{"compound": "K3Na2TlCl6", "space_group": "C2/m", "method": "r2SCAN+rVV10", "distance between the nearest sodium and chlorine atoms [Å]": 2.82, "distance between the nearest potassium and chlorine atoms [Å]": 2.99, "distance between the nearest thallium and chlorine atoms [Å]": 3.10}
{"compound": "monoclinic ZrLuF₇", "space_group": "P2₁", "method": "r2SCAN", "distance between the nearest zirconium and fluorine atoms [Å]": 2.00, "distance between the nearest lutetium and fluorine atoms [Å]": 2.13}
{"compound": "Dy2B4C", "space_group": "Immm", "method": "r2SCAN", "distance between the nearest boron and carbon atoms [Å]": 1.49, "B–B nearest-neighbor distance [Å]": 1.77, "distance between the nearest dysprosium and carbon atoms [Å]": 2.41}
{"compound": "orthorhombic IrTa", "space_group": "Pmma", "method": "r2SCAN", "distance between the nearest tantalum and iridium atoms [Å]": 2.75}
{"compound": "triclinic C₁₂H₁₃NO₅", "space_group": "P1̄", "method": "r2SCAN+rVV10", "distance between the nearest hydrogen and nitrogen atoms [Å]": 1.04, "distance between the nearest hydrogen and oxygen atoms [Å]": 1.05, "distance between the nearest carbon and hydrogen atoms [Å]": 1.08, "distance between the nearest carbon and oxygen atoms [Å]": 1.22, "C–C nearest-neighbor distance [Å]": 1.38}
{"compound": "Fe3Pt", "space_group": "I4/mmm", "method": "r2SCAN", "Fe–Fe nearest-neighbor distance [Å]": 2.57, "distance between the nearest iron and platinum atoms [Å]": 2.57}
{"compound": "monoclinic Nb₂Cs₃AsSe₁₁", "space_group": "Cc", "method": "r2SCAN+rVV10", "distance between the nearest niobium and selenium atoms [Å]": 2.35, "Se–Se nearest-neighbor distance [Å]": 2.35, "distance between the nearest arsenic and selenium atoms [Å]": 2.39, "distance between the nearest cesium and selenium atoms [Å]": 3.45}
{"compound": "GaTi4Se8", "space_group": "F-43m", "method": "r2SCAN", "distance between the nearest gallium and selenium atoms [Å]": 2.43, "distance between the nearest titanium and selenium atoms [Å]": 2.50}
{"compound": "monoclinic Nb₂Fe₂O₇", "space_group": "C2/m", "method": "r2SCAN+U", "distance between the nearest niobium and oxygen atoms [Å]": 1.84, "distance between the nearest iron and oxygen atoms [Å]": 2.08}
{"compound": "Ta4SnB3", "space_group": "P63/mmc", "method": "r2SCAN", "distance between the nearest tantalum and boron atoms [Å]": 2.23, "distance between the nearest tantalum and tin atoms [Å]": 2.95}
{"compound": "orthorhombic CuY₂RbTe₄", "space_group": "Cmcm", "method": "r2SCAN+rVV10", "distance between the nearest copper and tellurium atoms [Å]": 2.61, "distance between the nearest yttrium and tellurium atoms [Å]": 3.03, "distance between the nearest rubidium and tellurium atoms [Å]": 3.47}
{"compound": "monoclinic Co₂Y₃Ge₄", "space_group": "C2/m", "method": "r2SCAN", "distance between the nearest cobalt and germanium atoms [Å]": 2.24, "distance between the nearest yttrium and cobalt atoms [Å]": 3.01, "distance between the nearest yttrium and germanium atoms [Å]": 3.01}
{"compound": "Pb3Sn4S8", "space_group": "C2/m", "method": "r2SCAN+rVV10", "distance between the nearest tin and sulfur atoms [Å]": 2.59, "distance between the nearest lead and sulfur atoms [Å]": 2.91}
{"compound": "monoclinic UMgCsSe₃", "space_group": "P2₁/m", "method": "r2SCAN+rVV10", "distance between the nearest magnesium and selenium atoms [Å]": 2.51, "distance between the nearest uranium and selenium atoms [Å]": 2.90, "distance between the nearest cesium and selenium atoms [Å]": 3.62}
{"compound": "tetragonal In₃Pt₁₂Ni", "space_group": "P4/mmm", "method": "r2SCAN", "distance between the nearest nickel and platinum atoms [Å]": 2.71, "Pt–Pt nearest-neighbor distance [Å]": 2.71, "distance between the nearest platinum and indium atoms [Å]": 2.82}
{"compound": "monoclinic Zn₂SrNa₂S₄", "space_group": "C2/m", "method": "r2SCAN", "distance between the nearest zinc and sulfur atoms [Å]": 2.28, "distance between the nearest sodium and sulfur atoms [Å]": 2.78, "distance between the nearest strontium and sulfur atoms [Å]": 2.93}